- reaction MoOCl4(g) + 2 CH3CH2OH(g) → Mo(s) + 2 CH3CHO(g) + 1/2 O2(g) + 4 HCl(g): r²SCAN+rVV10//rev-vdW-DF2 (remark: this method missed its lab check, putting depositions too far uphill) reaction energy (electronic) 5.23 eV, ΔG at 200 °C with each gas at 1 bar 2.33 eV, ΔG at 300 °C with each gas at 1 bar 1.84 eV, ΔG at 400 °C with each gas at 1 bar 1.34 eV